Computed values

With r2SCAN+rVV10, we obtain for t-HfO<sub>2</sub>(100) with a cubic HfW<sub>2</sub>(100) overlayer (remark: this method failed a lab check: work of separation) a separation work of 2.71 J/m².
Calculations on the CdS<sub>0.0625</sub>Se<sub>0.3125</sub>Te<sub>0.625</sub>–MgTe heterointerface (substrate: MgTe(001)) with HSE06+SOC yield an electron barrier from CdS<sub>0.0625</sub>Se<sub>0.3125</sub>Te<sub>0.625</sub> into MgTe of 1.35 eV, a hole barrier from CdS<sub>0.0625</sub>Se<sub>0.3125</sub>Te<sub>0.625</sub> into MgTe of 0.540 eV, a calculated band gap E<sub>g</sub> of CdS<sub>0.0625</sub>Se<sub>0.3125</sub>Te<sub>0.625</sub> of 1.11 eV and a calculated band gap E<sub>g</sub> of MgTe of 3.00 eV.
With r2SCAN+rVV10, we obtain for cubic GeTe(100) with a B2 ThTe(110) overlayer a closest atomic contact across the interface of 3.11 Å and an interfacial dipole of -1.56 eV.
With r2SCAN+rVV10, we obtain for trigonal La<sub>2</sub>O<sub>3</sub>(0001) with an orthorhombic Pd<sub>3</sub>Te<sub>2</sub>(110) overlayer a closest atomic contact across the interface of 2.21 Å and an interfacial dipole of 0.937 eV.
With r2SCAN+rVV10, we obtain for cubic Ge(100) with a B1 KF(100) overlayer a separation work of 0.285 J/m², a closest atomic contact across the interface of 1.92 Å and an interfacial dipole of -2.28 eV.
With r2SCAN+rVV10, we obtain for 413 MAX phase AlTi<sub>4</sub>N<sub>3</sub>(0001) with an A15 W(100) overlayer a separation work of 5.64 J/m², a closest atomic contact across the interface of 2.70 Å and a work function of W minus that of AlTi<sub>4</sub>N<sub>3</sub> of 0.209 eV.
Calculations on the (100) surface of BiCuOTe (P4/nmm) with PBEsol yield a work function of 3.74 eV.
Calculations on the CdRu/Al<sub>2</sub>O<sub>3</sub> interface with r2SCAN (remark: a learned potential made the glass) yield a metal work function after separation from the dielectric of 3.87 eV and an ideal work of separation with unrelaxed surfaces of 0.615 J/m².
With r2SCAN+rVV10 with HSE06 band edges, we obtain for Sn(100) deposited on HfO<sub>2</sub>(001) (tetragonal zirconia type) an E<sub>c</sub> − E<sub>F</sub> at the interface of 1.62 eV.
With r2SCAN+rVV10, we obtain for P-3m1 MgBr2(0001) on Fd-3m Si(111) a closest atomic contact across the interface of 3.76 Å.
Calculations on face-centered cubic Al(110) with a monoclinic Co<sub>2</sub>Al<sub>9</sub>(011) overlayer, coincidence cell 3 with r2SCAN+rVV10 yield a separation work of 2.14 J/m², a closest atomic contact across the interface of 2.31 Å and a work function of Co<sub>2</sub>Al<sub>9</sub> minus that of Al of 0.0125 eV.
Calculations on Mg deposited on AlAs(001) with r2SCAN yield an interface energy E<sub>int</sub> of 0.0504 J/m².
With r2SCAN+rVV10, we obtain for cubic SiGe(110) with a hexagonal AlB<sub>2</sub>(0001) overlayer (remark: this method failed a lab check: work of separation) a separation work of 1.87 J/m².
Calculations on Cu(001) deposited on ζ-Fe2N-type W<sub>2</sub>C(101) with r2SCAN+rVV10 yield an ideal work of separation (W<sub>sep</sub>) of 3.44 J/m², a W<sub>ad</sub> (capped at 2γ_metal) of 3.44 J/m², a Young–Dupré contact angle of 45.3 ° and a separation between the metal and substrate slabs of 1.53 Å.
With r2SCAN+rVV10, we obtain for cubic SrS(100) with a hexagonal Zr(10-11) overlayer a closest atomic contact across the interface of 2.61 Å and an interfacial dipole of 1.66 eV.
With r2SCAN, we obtain for La deposited on AlAs(001) an interface energy E<sub>int</sub> of -2.38 J/m².
Calculations on orthorhombic BaZnOS(010) with a cubic SrTiO<sub>3</sub>(100) overlayer with r2SCAN+rVV10 yield a separation work of 0.662 J/m², a closest atomic contact across the interface of 2.57 Å and an interfacial dipole of 0.159 eV.
Calculations on Hf<sub>2</sub>C (P4<sub>2</sub>/mnm) with r2SCAN yield a volume per atom of 16.3 Å^3/atom.
Calculations on anti-K2NiF4-type Ca<sub>4</sub>Bi<sub>2</sub>O(001) covered by trigonal Ni<sub>2</sub>In<sub>3</sub>(01-11) with r2SCAN+rVV10 with HSE06 band edges (remark: this method failed a lab check: a barrier's change between two metals on one substrate) yield an E<sub>c</sub> − E<sub>F</sub> at the interface of 0.883 eV and an E<sub>F</sub> − E<sub>v</sub> at the interface of 0.0403 eV.
With r2SCAN+rVV10, we obtain for Fm-3m Cu(110) on F-43m CdSe(110) (remark: this method failed a lab check: work of separation) a separation work of 1.45 J/m².
Calculations on Fm-3m Ag(111) on Im-3 CoSb3(110) with r2SCAN+rVV10 with HSE06 band edges (remark: this method failed a lab check: a barrier's change between two metals on one substrate) yield an E<sub>c</sub> − E<sub>F</sub> at the interface of 0.706 eV and an E<sub>F</sub> − E<sub>v</sub> at the interface of 0.0885 eV.
With r2SCAN+rVV10, we obtain for hexagonal WSe<sub>2</sub>(0001) with a quartz-type AlAsO<sub>4</sub>(0001) overlayer a separation work of 0.290 J/m², a closest atomic contact across the interface of 2.92 Å and an interfacial dipole of 0.380 eV.
Calculations on the Sc<sub>3</sub>Mg/Al<sub>2</sub>O<sub>3</sub> interface with r2SCAN with HSE06 band edges (remark: a learned potential made the glass; doubtful) yield an E<sub>F</sub> − E<sub>v</sub> at the interface of 4.96 eV.
Calculations on cubic LaMg(110) with a tetragonal Nb<sub>5</sub>Se<sub>4</sub>(100) overlayer with r2SCAN+rVV10 yield a separation work of 1.30 J/m², a closest atomic contact across the interface of 2.66 Å and a work function of Nb<sub>5</sub>Se<sub>4</sub> minus that of LaMg of 0.734 eV.
With r2SCAN+rVV10 with HSE06 band edges, we obtain for Fd-3m Ge(100) on R-3m Sr3V2O8(0001) a hole barrier from Ge into Sr<sub>3</sub>V<sub>2</sub>O<sub>8</sub> of 3.95 eV and an electron barrier from Sr<sub>3</sub>V<sub>2</sub>O<sub>8</sub> into Ge of -0.615 eV.
With r2SCAN, we obtain for the Os/Al<sub>2</sub>O<sub>3</sub> interface (remark: a learned potential made the glass) a metal work function after separation from the dielectric of 4.92 eV and an ideal work of separation with unrelaxed surfaces of 1.65 J/m².
With r2SCAN+rVV10 with HSE06 band edges, we obtain for trigonal MgBe<sub>2</sub>N<sub>2</sub>(10-11) deposited on cubic Ge(100) a hole barrier from MgBe<sub>2</sub>N<sub>2</sub> into Ge of -0.763 eV and an electron barrier from Ge into MgBe<sub>2</sub>N<sub>2</sub> of 3.99 eV.
Calculations on rocksalt ZrAs with r2SCAN yield a compression modulus of 126 GPa.
Calculations on Fm-3m Pt(111) on P-3m1 Hf2N2S(0001), fit 2 with r2SCAN+rVV10 (remark: this method failed a lab check: work of separation) yield a separation work of 2.32 J/m².
Calculations on rhombohedral NaTmS<sub>2</sub>(10-14) with a fcc Co(100) overlayer with r2SCAN+rVV10 (remark: this method failed a lab check: work of separation) yield a separation work of 1.26 J/m².
With r2SCAN+rVV10, we obtain for Pmc21 ScAlN2(010) [wurtzite (10-10)] on P-421m AgYTe2(100), fit 3 a separation work of 1.12 J/m², a closest atomic contact across the interface of 2.11 Å and an interfacial dipole of -2.70 eV.
Calculations on Sc<sub>4</sub>SbTe<sub>4</sub> (C2/m) with r2SCAN+rVV10 yield a ΔH<sub>f</sub> of -1.38 eV per atom.